Calculated properties

## [Cd(SO4)(OH)(H2O)3]⁻ anion in water, distorted trigonal bipyramidal, singlet, ligand bound by 1 sulfuryl O; ligand, in any protonation state: sulfate
ωB97M-V/SMD//B3LYP-D4 with no outer waters results
Wiberg bond order of the Cd–O bond to the ligand's sulfuryl group: 0.11
Cd–OH Wiberg bond index: 0.28
minimum cadmium–water Wiberg bond index: 0.08
maximum cadmium–water bond order (Wiberg): 0.11